First-principles data

[HISS] oxygen vacancy (V_O) in amorphous indium gallium magnesium oxide with In:Ga:Mg = 1:1:1 (remark: a learned potential made the glass; not checked against measurements; at some sites another trap is over 1 eV lower): std. dev. of the charge-state transition level ε(+2/0) over sites = 0.36 eV, site-to-site standard deviation of the +2/0 thermodynamic transition level, allowing any energy-lowering hop in each charge state = 0.27 eV, standard deviation among sites of the +2/0 charge transition level, both charge states confined to one site = 0.41 eV
[r2SCAN+rVV10] polar Pca2₁ HfO₂ with anion-site N at 3.12% and charge-compensating O vacancies at 1.56% of the O sites, (111) film at 0% biaxial strain, Hf32O61N2 cell, uniform polarization reversal with oxygen crossing the cation planes, through Pbcm: volume per cation at the transition state = 32.81 Å^3, calculated band gap Eg (at the transition state) = 3.15 eV
[r2SCAN-D4/SMD//B3LYP-D4] reaction of Si(NH₂)₂(OH)-NH₂ (Si3N4 cluster model) with two HF in water to break the Si–N bond, 3 further explicit waters, etchant at 1 mol/L, its parts already together, associative path (remark: this method missed its lab check; ωB97M-V's Si-N barriers are far below those from measured etch rates): Δ‡G at 25 °C (greatest increase from the reactants or any preceding local minimum) = 46.2 kJ/mol, log10 of the per-bond transition state theory rate in s⁻¹ at 25 °C with 1 M preformed etchant complex = 4.7
[r2SCAN+rVV10] ferroelectric Pca2_1 HfO₂(001) film sandwiched between W(110) electrodes under short-circuit conditions, 8 cation planes thick, bcc W strained to fit the film, abrupt single-domain model, polarization counted from cubic fluorite, with 1/2 O removed and 1/2 N added for each outermost cation at its top interface, polarized toward the top interface (remark: not checked against measurements): internal electric field along the film normal (positive along the polarization) = -2.0 MV/cm
[HSE06 hybrid DFT] wurtzite AlN [P63mc], C on N's site next to O on N's site, charge +1, spin 1/2, about C1 symmetry, nucleus: Al with 3 N at 1.88 to 1.90 Å and 1 C at 1.95 Å, 1.95 Å from the atom with the most spin: ²⁷Al nuclear quadrupole coupling constant (NQCC) = 3.45 MHz, ηQ = 0.85, site spin magnetisation (Voronoi-cell integration) = 0.006 electrons, s-projected spin magnetization within the atom's PAW sphere = -0.003 electrons, atomic p spin population ρp (PAW sphere) = -0.002 electrons, Nd↑ − Nd↓ in the atom's PAW sphere = 0.004 electrons
[PW6B95-D3(BJ)//ωB97X-D3(BJ)] pre-abstraction complex for CrO₂Cl₂ + SiCl₃ → CrO₂Cl + SiCl₄ (gas phase), doublet (remark: not checked against measurements): enthalpy minus the summed enthalpies of the isolated reactants, all at 298 K = -11.6 kJ/mol
[LAK ΔSCF on r2SCAN geometries] amorphous In-Zn-O with In:Zn = 1:3, In atom (with a share of the trapped electrons; neighbours O at 2.11, 2.22 and 2.27 Å; nearest metal Zn at 2.72 Å; 1.88 Å from the defect) at an O vacancy holding one H (charge -1; as H on metal; the missing O was bonded to 3 In and 1 Zn; nearest metals Zn at 1.8 Å, In at 1.9 Å, Zn at 2.0 Å, In at 2.8 Å and In at 3.7 Å) (remark: not checked against measurements; a learned potential made the glass; it may ionize in a larger cell; metals trap two of the electrons, and in HSE06 such forms are almost never as stable as charge +1; includes a lasting rearrangement of the glass; without the cell's charged background, about 0.2 eV higher per unit of positive charge): ΔEB(In 3d) with respect to the pristine-film In average = -0.02 eV
[HSE06 on r2SCAN geometries] Cl-doped GaN (P63mc, 2.78% of N sites substituted, 1.2×10²¹ cm⁻³), periodic array of neutral dopants, at the undoped r2SCAN lattice, no spin-orbit coupling (remark: this method missed its lab check): calculated doping-induced change in the separation of the host-like conduction and valence band edges = -0.213 eV